Computed values

crystal	symmetry	case	functional	result
ZrSiO4	I41/amd	vacancy of O next to a vacancy of O, charge -3, spin 1/2, about C1 symmetry, nucleus: Zr with 6 O at 2.20 to 2.68 Å and 1 Zr at 3.09 Å, with the most spin	hybrid DFT (HSE06)	spin-up minus spin-down electron count in the atom's Voronoi cell 0.565 electrons; integrated s spin density inside the atomic PAW sphere 0.040 electrons; Nd↑ − Nd↓ in the atom's PAW sphere 0.376 electrons; f-electron spin density integrated over the atomic PAW sphere 0.001 electrons
3C-SiC	F4̄3m	Cu_Si defect, 3C polytype, charge -1, spin 1, about C3v symmetry, nucleus: Si with 4 C at 1.82 to 1.90 Å, 3.03 Å from the atom with the most spin, mean of 3 alike	DD-PBE0 on HSE06 geometries	spin-up minus spin-down electron count in the atom's Voronoi cell 0.008 electrons